Ti at the Σ9 (221)[11̄0] symmetric tilt grain boundary in bcc W, 1.11 solute atoms/nm²
functional: DFT-PBEsol
remark: the same calculation in r2SCAN missed its lab check
segregation energy at the most stable site, relative to the most stable site in bulk W (negative = bound): -0.09 eV